| formula | space group | method | DOS within ~0.2 eV of EF [states/eV per atom] |
|---|---|---|---|
| BaLi2Pd | Cmcm | r2SCAN meta-GGA | 0.439 |